Compound, System, Method, Remark, Result
dissociation C₆H₆O₂ ⇌ C₆H₅O₂⁻ + H⁺ in water, "ligand, in any protonation state: catecholate", LC-ωPBE-D3(BJ)/SMD//B3LYP-D4 with no outer waters and a literature proton hydration energy, the same calculation in ωB97M-V/SMD missed its lab check; the method's mean absolute error on like measurements is 3.8 log units, pKa value at 25 °C 14.3
dissociation C₅H₁₁NO₂S ⇌ C₅H₁₀NO₂S⁻ + H⁺ in water, "ligand, in any protonation state: L-methioninate", ωB97M-V/SMD//B3LYP-D4 with no outer waters and a literature proton hydration energy, this method missed its lab check; the method's mean absolute error on like measurements is 3.0 log units, pKa value at 25 °C 8.8; standard Gibbs energy of reaction (ΔrG°) at 25 °C 50.4 kJ mol⁻¹
loss of H⁺ from [CaCl(H₂O)₆]⁺ to give [CaCl(OH)(H₂O)₅] in water, -, ωB97M-V/C-PCM//B3LYP-D4 with no outer waters and a literature proton hydration energy, the same calculation in ωB97M-V/SMD missed its lab check, pKa value at 25 °C 12.6
formation of [SbF(OH)₄]²⁻ and H⁺ from [SbF(OH)₃]⁻ and H₂O in water, -, DLPNO-CCSD(T)/CBS//B3LYP-D4 plus ωB97M-V/SMD solvation with no outer waters and a literature proton hydration energy, the same calculation in ωB97M-V/SMD missed its lab check; the method's mean absolute error on like measurements is 4.4 log units, pKa value at 25 °C 27.5
H⁺ release from aqueous [Ru(C₄H₄O₆)(H₂O)₄]⁺ with elimination of H₂O to form dissolved [Ru(C₄H₃O₆)(H₂O)₃], "ligand, in any protonation state: L-tartrate", PBE0-D3(BJ)/SMD//B3LYP-D4 with 12 explicit outer waters, the same calculation in ωB97M-V/SMD missed its lab check; the method's mean absolute error on like measurements is 2.2 log units, pKa value at 25 °C 1.3
dissociation C₃H₆O₃ ⇌ C₃H₅O₃⁻ + H⁺ in water, "ligand, in any protonation state: L-lactate", PBE0-D3(BJ)/SMD//B3LYP-D4 with 12 explicit outer waters, the method's mean absolute error on like measurements is 1.6 log units, pKa value at 25 °C 1.1
deprotonation of [Cu(C₃H₃O₄)(H₂O)₂] to [Cu(C₃H₂O₄)(H₂O)₂]⁻ and H⁺ in aqueous solution, "ligand, in any protonation state: malonate", DLPNO-CCSD(T)/CBS//B3LYP-D4 plus ωB97M-V/SMD solvation with no outer waters and a literature proton hydration energy, the same calculation in ωB97M-V/SMD missed its lab check; the method's mean absolute error on like measurements is 4.4 log units, pKa value at 25 °C 9.2
aqueous equilibrium [MoOCl(OH)3(H2O)]⁻ ⇌ [MoO2Cl(OH)2]²⁻ + H2O + H⁺, -, r2SCAN-D4/SMD//B3LYP-D4 with 12 explicit outer waters, the same calculation in ωB97M-V/SMD missed its lab check; the method's mean absolute error on like measurements is 2.6 log units, pKa value at 25 °C 8.8